Calculated properties

CeCd(PO4)2 (I-4m2) by hybrid DFT (HSE06) → calculated smallest direct gap 3.13 eV, calculated band gap with SOC 2.94 eV, calculated smallest direct gap including spin–orbit coupling (SOC) 2.99 eV
Ba2CaPtO6 (Fm-3m) by DFT (r2SCAN) → V/N 14.7 Å3/atom